First-principles data

1. Ni/Si-terminated NiSi(010) with one Ni atom 5.0 Å below the surface replaced by S, indexed with b < a < c: r2SCAN+rVV10 on rescaled rev-vdW-DF2 geometries (remark: the same calculation in rev-vdW-DF2 missed its lab check on pure metals) substitutional formation energy (S from H2S(g) − H2(g), Ni to ferromagnetic solid Ni) 3.55 eV
2. monoclinic Ga2O3, Li_i–Be_Ga complex, lowest-energy structure taken separately for each charge: DD-r2SCAN (remark: not checked against measurements) (0/+) thermodynamic transition level above the valence band edge 1.28 eV, d(ET − EV)/dp, +1/0 level -5 meV/GPa, pressure coefficient of the depth of the (+1/0) charge transition level below the conduction band edge 50 meV/GPa
3. ZrSi2 in Cmcm, no. 63, Ar trapped at a vacancy of Si, lowest of the inequivalent Si sites, Ar with 12 Si and 4 Zr neighbours, vacancy formation included, Ar referenced to Ar gas, removed Si to the pure element: RPBE on rescaled r2SCAN geometries (remark: not checked against measurements) solution energy without ZPE correction 5.73 eV, solution energy with zero-point vibrational energy (ZPVE) evaluated at the r2SCAN level 5.76 eV
4. the second transition state in the aqueous cleavage of the Si-Ge bond of Si(GeH3)(OH)F-GeH3 (a cluster model of SiGe) by OH⁻, 3 further explicit waters, etchant at 1 mol/L, associative path; at this point: Si-Ge breaks: B3LYP-D4/C-PCM internuclear distance of the scissile Si–Ge bond to the leaving group 3.170 Å, magnitude of the imaginary wavenumber 51 cm^-1
5. ferroelectric orthorhombic (Pca2_1) Hf0.5Zr0.5O2(111) sandwiched between short-circuited Rh(111) electrodes, 6 cation planes thick, ordered alloy, fcc Rh strained to fit the film, abrupt single-domain model, polarization counted from cubic fluorite, with 1/2 F added for each outermost cation at its top interface, polarized toward the top interface: PBEsol on r2SCAN+rVV10 geometries (remark: not checked against measurements; rough, as the potential in the film isn't linear; the film became distorted at an interface) n-type Schottky barrier shift at the top interface with respect to the stoichiometric case 0.32 eV
6. O vacancy with added F near the interface of orthorhombic Hf0.5Zr0.5O2(100) on amorphous SiO2, located 1.8 Å inside the orthorhombic Hf0.5Zr0.5O2 layer from interface 2: r2SCAN (remark: one site in one model; not checked against measurements) passivation reaction energy with F2 molecules as atom reservoir (exothermic if negative), Fermi level at midgap of orthorhombic Hf0.5Zr0.5O2 -5.40 eV, passivation reaction energy (negative if exothermic) from HF, releasing 1/2 H2 (Fermi level at mid-gap of orthorhombic Hf0.5Zr0.5O2) -2.59 eV
7. the reaction Al(N(CH3)2)2(Cp)* → Al(N(CH3)2)2* + (Cp)* on Al/Cu-terminated θ-CuAl2(101): harmonic transition-state theory on r2SCAN+rVV10//rev-vdW-DF2 (remark: the same calculation in rev-vdW-DF2 missed its lab check on barriers; the saddle has no imaginary mode on a rigid slab) log10(k_rev/s⁻¹) at 300 °C, per site at unit coverages 9.1, common logarithm of the reaction probability per molecule striking the surface from the gas at 300 °C 0.0
8. β-Si3N4 in P63/m, C on Si's site next to a vacancy of N, on the N site with 3 Si neighbours at a mean 1.74 Å, net spin 0 μB at charge -1 and 1 μB at charge -2, in a metastable form at charge -1: DD-r2SCAN (remark: such values missed their lab check) emission FWHM at 0 K for electron capture in charge state -1 0.67 eV, PL band width W(0 K) for hole capture by the -2 state 0.66 eV
9. amorphous multicomponent oxide with In, Ga and Zn cations in a mole ratio of 1:3:6, Zn atom (bonded to 4 O; 3.25 Å from the defect) at an O vacancy holding one H (charge +1; as H on metal; the missing O was bonded to 3 In and 1 Zn; nearest metals In at 2.2 Å, In at 2.5 Å, Zn at 2.5 Å, In at 2.5 Å and In at 3.0 Å): r2SCAN (remark: not checked against measurements; a learned potential made the glass; without the cell's charged background, about 0.2 eV higher per unit of positive charge; with the core hole its sign may differ) initial-state Zn 1s binding energy relative to the average for zinc in the defect-free film 0.25 eV, initial-state zinc 1s core-electron binding energy minus that of the same atom without the defect 0.10 eV
10. antipolar orthorhombic (Pbca) Hf0.5Zr0.5O2 with Ba on 3.12% of the cation sites and compensating vacancies on 1.56% of the O sites, clamped to the polar phase's (111) plane at -2% biaxial strain, in its own lowest orientation, one quasi-random Zr16Hf15BaO63 cell: HSE06 on r2SCAN+rVV10 geometries (remark: not checked against measurements) computed bandgap energy (counting any defect levels) 5.53 eV
11. Nb(110) with subsurface interstitial B, areal boron concentration 1.6 nm⁻², lowest-energy configuration with the atom in the first 2.15 Å below the surface: rev-vdW-DF2 max. host atom displacement 0.77 Å, host-lattice strain energy 1.20 eV
12. tungstenite (WS2) in P63/mmc, no. 194, H_i–V_S complex, 2H polytype, at the measured lattice, charge -1, C3v symmetry, local vibrational mode: the 2nd highest of 2, 2-fold degenerate: r2SCAN (remark: the ground state's spin is unsure) kinetic energy distribution (KED) fraction for the H atom in the defect 0.95
13. 2H polytype of MoS2 (P63/mmc) with oxygen replacing 6.25% of the sulfur (2.3×10²¹ dopant atoms per cm³), bulk layered host at its undoped r2SCAN+rVV10 lattice constants, regularly spaced neutral dopants, without spin-orbit effects: HSE06 on r2SCAN+rVV10 geometries (remark: not checked against measurements) separation of the K conduction valley above the conduction band edge in the pristine host 0.003 eV, doping-induced change in the K conduction-valley energy relative to the CBM -0.221 eV
14. the reaction H2* → 2 H* on Mo(110) precovered with 6.2 I per nm², 1.12 nm² cell: RPBE//rev-vdW-DF2 Ea of the reverse step, with the products adsorbed apart as the reference 1.07 eV, transition-state energy referenced to the vapour-phase reactant 0.20 eV, transition-state energy relative to that on the clean surface, both referenced to the gas phase 0.34 eV
15. Mo3Al in Pm-3n, no. 223, point defect Bi_Mo, rich limits from the elemental reference phases or the onset of spontaneous vacancy formation, neglecting secondary compound phases: RPBE on r2SCAN geometries (remark: not checked against measurements) Bi impurity formation energy in the Mo-rich limit, referenced to bulk Bi 3.99 eV, Bi impurity formation energy in the Al-rich limit, referenced to bulk Bi 3.69 eV
16. a free-standing (112) film of 8 cation layers cut from tetragonal (P42/nmc) Hf0.5Zr0.5O2, indexed on a 3.6 × 3.6 × 5.2 Å cell, Hf and Zr in alternate planes, with 5 H2O taken up on each face per 37 Å² cell: r2SCAN+rVV10 (remark: not checked against measurements; it may have no barrier to the lower form; only metastable) ΔE vs. bulk m-phase (P21/c) and free H2O at 0 K -155.0 meV per cation, energy relative to the most stable structure found for this film 78 meV per cation
17. clean (100) surface of germanium with p(2×2) ordering of buckled dimers, N atom (bonded to 2 C and Hf, and to Ge of the surface; one of 2 alike) of intact adsorbed HfCp(NMe2)3, coverage 0.78 × 10¹⁴ cm⁻²: r2SCAN ΔSCF on r2SCAN+rVV10 geometries (remark: its lab check passed, but had no case like this; partly dissociated, with a bond stretched by over 18%) N 1s BE (vs. E_vac of the adsorbate-free surface, one-point calibration to experiment) 403.83 eV
18. Si2N2O in Cmc21, no. 36, point defect Mn_Si, charge -2, spin 5/2, about C1 symmetry, nucleus: O with 1 Si at 1.56 Å and 1 Mn at 1.92 Å, 1.92 Å from the atom with the most spin: PBEsol on HSE06 geometries ¹⁷O isotropic hyperfine coupling constant -4.95 MHz, uniaxial hyperfine constant b of the oxygen-17 nucleus (A∥ = a + 2b) -0.72 MHz, oxygen-17 quadrupole coupling constant (QCC) -1.92 MHz, Voronoi atomic spin population ρ 0.123 electrons
19. monoclinic ZrO2 in P21/c, Cl on O's site next to interstitial O, charge -2, spin 1/2, on the O site with 3 Zr at a mean 2.09 Å, about C1 symmetry, nucleus: Cl with 4 Zr at 2.46 to 2.79 Å and 6 O at 2.52 to 2.81 Å, part of the defect, 2.48 Å from the atom with the most spin: PBEsol on HSE06 geometries (remark: the isotropic part lacks core polarization; in a test radical the isotropic part was over 25% off the all-electron value) a_iso(³⁵Cl) -2.22 MHz, ³⁵Cl dipolar hyperfine constant T (A∥ = a_iso + 2T) -0.33 MHz
20. Si, Cr_i–Au_Si complex, net charge +1, S = 1 spin state, roughly trigonal (C_3v): HSE06 (remark: may be spin-contaminated) total spin population on the Au atoms -0.33 electrons, total spin population on the Cr atoms 3.71 electrons, total spin population on the Si atoms -1.38 electrons
21. the reaction RuH2(PF3)4* + H* → RuH(PF3)4* + H2* on Al-terminated RuAl(100) precovered with 13.6 H per nm², 1.61 nm² cell: RPBE//rev-vdW-DF2 (remark: the clean surface's value is doubtful; the clean surface's cell may differ in width) transition-state energy relative to that on the clean surface, both referenced to the gas phase -0.13 eV
22. otherwise clean GaN(10-10) surface, reaction NH3(g) + CH3* → NH2* + CH4(g) (exchange with a surface group; the molecule's H atom bonds to the surface group's C atom, and the rest of the molecule stays on the surface) at a surface In atom next to N, N-H at a neighbouring site, 1.32 nm² periodic surface cell: ωB97M-V//r2SCAN+rVV10 (remark: not checked against measurements) ΔE‡ (from the adsorbed state) 1.76 eV, energy of the transition state above the separated reactants 0.15 eV, Ea,rev (from adsorbed products) 1.04 eV
23. the aqueous equilibrium [Ce(C6H4O2)2(H2O)4]⁻ ⇌ [Ce(C6H4O2)2(OH)(H2O)]²⁻ + 2 H2O + H⁺, ligand, in any protonation state: catecholate: ωB97M-V/SMD//B3LYP-D4 with 12 explicit outer waters (remark: this method missed its lab check; the method's mean absolute error on like measurements is 1.6 log units) −log Ka at 25 °C 14.6, standard free energy of reaction (ΔG°_r, 25 °C) 83.2 kJ/mol
24. InGaZnO4 (amorphous, quench rate = 3 K/ps), O atom (bonded to 2 Ga and 1 Zn at 1.81 to 2.01 Å), defect-free, melt-quenched sample 6: LAK on r2SCAN geometries (remark: such values missed their lab check; a learned potential made the glass) ¹⁷O quadrupolar coupling constant C_Q 4.86 MHz
25. otherwise H-covered GaN(0001), reaction B(C2H5)3(g) + NH2* → NH(B(C2H5)2)* + C2H6(g) (exchange with a surface group; the two bonds swap partners) at a surface Ga atom, H on three top atoms in four, a neighbouring Ga bears H, 1.05 nm² cell: r2SCAN+rVV10 (remark: the surface rearranged as it relaxed) ZPE correction to the activation barrier, measured from an intermediate -0.19 eV, change in the transition-state energy on including ZPE, versus separated reactants -0.13 eV, zero-point energy correction to the adsorption energy before reaction 0.04 eV, ΔZPE of reaction (separated reactants → separated products) -0.04 eV
26. amorphous multicomponent oxide with In, Ga and Zn cations in a mole ratio of 3:2:1, O atom (bonded to 2 In, 1 Ga and 1 Zn; to 1 In, 1 Ga and 1 Zn without the defect; 3.46 Å from the defect) at an O vacancy holding one H (charge +1; as H on metal; the missing O was bonded to 1 In and 2 Ga; nearest metals Ga at 1.7 Å, Ga at 2.1 Å, In at 2.5 Å, Ga at 3.0 Å and Zn at 3.6 Å): LAK on r2SCAN geometries (remark: such values missed their lab check; a learned potential made the glass) ¹⁷O quadrupolar coupling constant C_Q 2.04 MHz
27. amorphous In-Zn-O with In:Zn = 1:5, O atom (neighbours Zn at 1.94 Å (which has 4 O), Zn at 2.02 Å (4 O), In at 2.11 Å (5 O), In at 2.31 Å (5 O); 2.4 Å from the defect) at an O vacancy (charge +2; the missing O was bonded to 2 In and 2 Zn; nearest metals Zn at 2.3 Å, Zn at 2.4 Å, In at 2.4 Å, In at 2.7 Å and Zn at 2.9 Å): LAK with a full core hole on r2SCAN geometries (remark: such values missed their lab check; a learned potential made the glass) O K-edge XAS onset shift vs. the same atom in the defect-free structure 0.00 eV, shift of the intensity-weighted mean energy of the O K-edge absorption vs. the same atom with the defect absent -0.32 eV
28. a shorted capacitor of polar (Pca21) Hf0.5Zr0.5O2 (001) between Ti-ended TiN(111) electrodes, 8 cation planes thick, ordered alloy, rock-salt TiN strained to fit the film, abrupt single-domain model, polarization counted from cubic fluorite, with La in place of all the outermost cations and 1/2 O removed for each outermost cation at its top interface, at the bottom electrode: PBEsol with a finer k-mesh on r2SCAN+rVV10 geometries (remark: the same calculation in r2SCAN+rVV10 missed its lab check; sensitive to spin; includes any change in the interface's bonding) change in electron Schottky barrier height on polarization reversal (P away from minus toward the electrode) 0.48 eV
29. SiH2I2* dissociation into SiH2I* and I* on the Si-terminated (112) surface of tetragonal MoSi2 with 14.5 preadsorbed F atoms per nm², surface cell area 1.24 nm²: harmonic transition-state theory on RPBE//rev-vdW-DF2 (remark: the surface itself rearranges; an adsorbed state may be short-lived; the layer has a lower arrangement that the search missed; the layer rearranges into a higher form than its reference, and a lower one may exist; may include a further rebuilding of the surface; only an estimate, as no saddle converged; the reactant is unbound in this method, so this means little) lg(k_fwd/s⁻¹) at 200 °C -47.9, lg(k_fwd/s⁻¹) at 300 °C -37.5, lg(k_fwd/s⁻¹) at 400 °C -30.1
30. Ni(CH2CHCH2)Cp adsorbed on Al/Ni-terminated NiAl(110) precovered with 5.3 CH3 per nm², surface cell area 0.94 nm²: r2SCAN+rVV10//rev-vdW-DF2 (remark: the same calculation in rev-vdW-DF2 missed its lab check on clean surfaces) ΔEf (ref. gaseous Ni(C3H5)(C5H5)) -0.72 eV, adsorption energy penalty vs. the clean surface (positive = weaker binding) -0.05 eV
31. anatase TiO2 in I41/amd, Ni on Ti's site, charge -1, spin 1/2, about D2d symmetry, nucleus: Ti with 6 O at 1.93 to 2.03 Å, 2.99 Å from the atom with the most spin, mean of 4 alike: PBEsol on HSE06 geometries (remark: hardly checked against measurements for such a metal) ⁴⁷Ti Fermi contact term a_iso 0.46 MHz, dipolar hyperfine constant T for ⁴⁷Ti (A∥ = a_iso + 2T) -0.20 MHz
32. AlN, O_N–Ca_Al complex, charge +1, spin 1/2, about C1 symmetry, nucleus: Al with 4 N at 1.86 to 1.91 Å, 1.91 Å from the atom with the most spin: HSE06 (remark: the isotropic part lacks core polarization) a_iso(²⁷Al) -28.1 MHz, ²⁷Al anisotropic hyperfine constant b (A∥ = a + 2b) 0.88 MHz